DFT results

Task: estimate the DFT (r2SCAN) result for interstitial gold in orthorhombic Hf2B3 (Cmcm).
Answer: net cell magnetic moment change ΔM for one added Au atom 0.00 Bohr magnetons